Calculated properties

When La4InGe (C2/c) is calculated with r2SCAN, the ⟨q_Bader⟩(La) is 0.85 e, the ⟨q_Bader⟩(In) is -1.79 e and the ⟨q_Bader⟩(Ge) is -1.62 e.

When CsCuHgF₆ (Imma) is calculated with r2SCAN, the ⟨q_Bader⟩(Cs) is 0.95 e, the ⟨q_Bader⟩(Cu) is 1.76 e, the ⟨q_Bader⟩(Hg) is 1.36 e and the ⟨q_Bader⟩(F) is -0.68 e.

We ran r2SCAN+U on MnO(PO₄) (C2/c) and found that its ⟨q_Bader⟩(Mn) is 2.12 e, its ⟨q_Bader⟩(P) is 3.89 e and its ⟨q_Bader⟩(O) is -1.20 e.

We ran r2SCAN on Ca₆AlN₅ (P6₃/mcm) and found that its ⟨q_Bader⟩(Ca) is 1.42 e, its ⟨q_Bader⟩(Al) is 2.30 e and its ⟨q_Bader⟩(N) is -2.16 e.

When Ba₆RhF (C2/m) is calculated with r2SCAN+rVV10, the ⟨q_Bader⟩(Ba) is 0.51 e, the ⟨q_Bader⟩(Rh) is -2.15 e and the ⟨q_Bader⟩(F) is -0.93 e.

When La₃Y₂Mg (P4/mmm) is calculated with r2SCAN, the ⟨q_Bader⟩(La) is 0.25 e, the ⟨q_Bader⟩(Y) is -0.08 e and the ⟨q_Bader⟩(Mg) is -0.59 e.

We ran r2SCAN on Sc₂HfNbN₄ (P2/m) and found that its ⟨q_Bader⟩(Sc) is 1.79 e, its ⟨q_Bader⟩(Hf) is 2.17 e, its ⟨q_Bader⟩(Nb) is 1.86 e and its ⟨q_Bader⟩(N) is -1.90 e.

We ran r2SCAN+rVV10 on Cs₈Sb₂Se (Immm) and found that its ⟨q_Bader⟩(Cs) is 0.66 e, its ⟨q_Bader⟩(Sb) is -1.88 e and its ⟨q_Bader⟩(Se) is -1.49 e.

We ran r2SCAN on PrH2 (Fm-3m) and found that its ⟨q_Bader⟩(Pr) is 1.61 e and its ⟨q_Bader⟩(H) is -0.80 e.

We ran r2SCAN+rVV10 on Rb₂NaUTe₄ (P2/m) and found that its ⟨q_Bader⟩(Rb) is 0.78 e, its ⟨q_Bader⟩(Na) is 0.85 e, its ⟨q_Bader⟩(U) is 1.79 e and its ⟨q_Bader⟩(Te) is -1.05 e.

We ran r2SCAN+rVV10 on KAg₂AsSe₃S (Cm) and found that its ⟨q_Bader⟩(K) is 0.82 e, its ⟨q_Bader⟩(Ag) is 0.36 e, its ⟨q_Bader⟩(As) is 0.78 e, its ⟨q_Bader⟩(Se) is -0.54 e and its ⟨q_Bader⟩(S) is -0.70 e.

When Ca₂YFe₄SbO₁₂ (P1̄) is calculated with r2SCAN+U, the ⟨q_Bader⟩(Ca) is 1.62 e, the ⟨q_Bader⟩(Y) is 2.28 e, the ⟨q_Bader⟩(Fe) is 1.84 e, the ⟨q_Bader⟩(Sb) is 3.08 e and the ⟨q_Bader⟩(O) is -1.33 e.